Calculated properties

crystal & system & method & remark & shortest bond from adsorbate W to surface N [Å] & shortest hydrogen bond (N-H···Cl, from the surface's H to the acceptor) [Å] & largest change in W-Cl bond length on adsorption [Å] \\
\hline
WCl5 adsorbed on amorphous Si3N4 with 4.3 NH2 and 4.3 NH per nm² & coverage 0.86 per nm², intact & r2SCAN+rVV10 & one small patch, and a learned potential made the glass; the surface is metastable, as it has a lower form; a bond of the surface opens & 1.96 & 2.11 & 0.192 \\